Computed values

Within PBEsol, HgGeTe (Pmn2₁, orthorhombic) is found to have an E_f of 0.02 eV/atom.
the lanthanum cobalt platinum germanide La₂CoPt₃Ge₄ (P-4m2, tetragonal) (ferromagnetic) was studied in PBEsol, where its E_f equals -0.89 eV/atom.
the yttrium tungsten arsenide YWAs₃ (P2₁/m, monoclinic) was studied in SCAN+rVV10, where its E_f equals -0.16 eV/atom.
Within PBEsol, LiF₂H (R-3m, rhombohedral) is found to have an E_f of -2.38 eV/atom. Measurements on it find a formation enthalpy of -945.3 kJ/mol (298 K).
Within PBEsol, intermetallic PdCuIn₂ (P-6m2, hexagonal) is found to have an E_f of -0.10 eV/atom.
Within PBEsol, the gold bismuth antimonide Au₈Bi₂Sb (C2/m, monoclinic) is found to have an E_f of 0.04 eV/atom.
Within HSE06, ZnSc2O (R-3m) is found to have an E_f of -1.61 eV/atom.
Within r2SCAN, intermetallic V₂MnAl (P4₂/mmc, tetragonal) is found to have an E_f of -0.13 eV/atom.
Pt₄SiGe (Pmn2₁, orthorhombic) was studied in r2SCAN, where its E_f equals -0.50 eV/atom.
Within PBEsol, intermetallic La₆HfSc₂ (C2/m, monoclinic) (C2/m site ordering, fraction of unlike pairs = 33%) is found to have an E_f of 0.10 eV/atom.
Within PET-OMat-S (machine-learned potential), intermetallic PtAuBi₂ (P-3m1, trigonal) is found to have an E_f of -0.19 eV/atom.
the strontium tungsten fluoride SrWF₆ (Fm-3m, cubic) was studied in WC, where its E_f equals -2.95 eV/atom.